formula  space group  theory  remark  hole mass (harmonic mean over directions) [m_e]
Na4RaP2  No. 166  PBEsol+SOC  -  0.280
HgAlGaSe2  No. 12  mTASK  -  0.508
In4AlP5  No. 44  LDA  -  0.176
Y2H2O2SeS  No. 6  LDA  doubtful  0.930